HISS run on chalcopyrite CuBSe2(110) (No. 122), 7.4 Å film finished: theoretical minimum direct band gap = 2.722 eV
GGA-PBEsol run on InAlSe2 (C2/c), (010) surface, 12.1 Å film finished: theoretical minimum direct band gap = 0.471 eV